ErNiGa4 [Cmcm]
functional: DFT (r2SCAN)
superconducting gap without 4f moments: 0.097 meV
London penetration depth without 4f moments: 49 nm
coherence length without 4f moments: 1000 nm
Sommerfeld coefficient with phonon enhancement: 6.3 mJ/(K² mol of formula units)
states of both spins at Fermi level: 0.31 per eV per atom
plasma energy: 4.9 eV

ErGa3 [Pm-3m]
functional: DFT (r2SCAN)
superconducting gap without 4f moments: 0.49 meV
gap spread without 4f moments: 27 %
London penetration depth without 4f moments: 35 nm
coherence length without 4f moments: 240 nm
Sommerfeld coefficient with phonon enhancement: 6.9 mJ/(K² mol of formula units)
states of both spins at Fermi level: 0.44 per eV per atom

TbRhSn [P-62m]
functional: DFT (r2SCAN)
superconducting gap without 4f moments: 0.23 meV
gap spread without 4f moments: 260 %
London penetration depth without 4f moments: 77 nm
coherence length without 4f moments: 220 nm
Sommerfeld coefficient with phonon enhancement: 6.7 mJ/(K² mol of formula units)
states of both spins at Fermi level: 0.56 per eV per atom

DyPd2Si2 [I4/mmm]
functional: DFT (r2SCAN)
superconducting gap without 4f moments: 0.037 meV
London penetration depth without 4f moments: 41 nm
coherence length without 4f moments: 2900 nm
Sommerfeld coefficient with phonon enhancement: 6.7 mJ/(K² mol of formula units)
states of both spins at Fermi level: 0.41 per eV per atom
plasma energy: 5.6 eV